| compound | system | functional | remark | Mo 3d5/2 core-electron binding energy (CEBE) from EF on a scale anchored to one measured line [eV] | Mo 3d5/2 core-level shift with respect to the substrate line [eV] |
|---|---|---|---|---|---|
| pristine molybdenum (110) substrate | surface Mo atom (bonded to 10 Mo, and to Cl of the adsorbate; level with the adsorbate-free surface's top heavy atom; one of 5 alike) beside the adsorbed product of the step TiCl4 → TiCl3* + Cl*, coverage 0.89 × 10¹⁴ cm⁻² | PBEsol ΔSCF on r2SCAN+rVV10 geometries | its lab check passed, but had no case like this; the product may have lower forms | 227.74 | -0.16 |